DFT results

Compound & Symmetry & Case & Functional & Remark & Calculated band gap [eV] & experimental value \\
\hline
antifluorite Mg2Ge & #225 & - & N12-SX & - & 0.30 & band gap 0.55 eV (cubic) \\
Zr2S & #194 & +0.75% [0001] uniaxial strain & DFT-HSE06 & - & 0.00 & - \\
ScCuOTe & P4/nmm & - & DFT-HSE06 & - & 1.29 & - \\
SrPt2Zn3 & #191 & sheared by +3.38% between the [11-20] and [1-100] axes & DFT (LDA) & - & 0.00 & - \\
SrPb2SnO & #123 & in the Ba2SrSnO lattice & DFT-HSE06 & - & 0.00 & - \\
Al6P3AsSb2 & #156 & +1% [0001] uniaxial strain & DFT-r2SCAN & - & 0.52 & - \\
ScAg2Ga2 & #139 & in the YAg2Ga2 lattice & HSE12s & - & 0.00 & - \\
ordered CdS0.25Se0.5Te0.25 & #160 & -1% biaxial strain parallel to (10-10) & HISS & - & 1.16 & - \\
SbSe2S3F & #1 & in the AsSe2S3F lattice & HISS & - & 1.51 & - \\
Fe5Ni & #123 & +1.5% [001] uniaxial strain & HISS & not the ground state & 0.00 & - \\
NaAuCdSiS2Se2 & #1 & in the NaAgCdSiS2Se2 lattice & HISS & - & 2.53 & - \\
PdMgF6 & #148 & in the PdZnF6 lattice & evGW0@r2SCAN & - & 6.28 & - \\
ordered Ge0.5Si0.5O2 & #65 & -2% biaxial strain parallel to (001) & EV93 & - & 3.81 & - \\
Pb4CdS5 & #79 & - & mTASK & - & 2.07 & - \\
Zn3Cd2S2Te3 & Cm & - & PBE0-1/3 & - & 2.64 & - \\
HfPtSSe3 & #156 & - & v2-sregTM & - & 0.43 & - \\